Computed values

* In5As2Sb3 [I-4m2]: GGA-PBEsol (remark: without LO-TO splitting) highest Γ-point phonon frequency 201 cm⁻¹
* tetragonal AgZr2Lu2 [I4/mmm]: r²SCAN calculated Eg 0.00 eV
* trigonal Ta2Li2SeS3 [P3m1], +0.75% axial strain in the [1-100] direction: r²SCAN static εr 14.3
* rhombohedral FeMn3Sc2 [R-3m]: SevenNet-0 (machine-learned potential) bulk modulus B0 156 GPa
* ScIrPtSn [I-4m2]: GGA-PBEsol stiffness matrix element C13 147.1 GPa, stiffness matrix element C33 297.6 GPa, stiffness matrix element C44 73.59 GPa, ħω_p (directional average) 2.193 eV, bare in-plane plasma frequency ωp,ab 1.663 eV, c-axis unscreened plasma energy 2.983 eV
* orthorhombic CuAuSr2 [Amm2]: LDA formation energy -0.42 eV/atom
* tetragonal SnGeSi4 [I-4m2]: GGA-PBEsol volume 22.6 Å³/atom
* cubic GaY3O [Pm-3m]: GGA-PBEsol formation energy -1.51 eV/atom
* Cs2Al2As2S [C2/m], at 6 GPa: r²SCAN volume 25.6 Å³/atom
* VC [Cmcm]: LDA density of states within about 0.2 eV of the Fermi energy 0.502 states/eV per atom, average Fermi velocity 4.615 10⁵ m/s
* Cd2HgZn3S6 [P3m1], +2% biaxial strain in the (10-10) plane: HSEsol+SOC calculated minimum direct band gap 1.561 eV
* MgY2HfO6 [R-3], on the lattice of MgLa2HfO6: r²SCAN (remark: without LO-TO splitting) highest Γ-point phonon frequency 658 cm⁻¹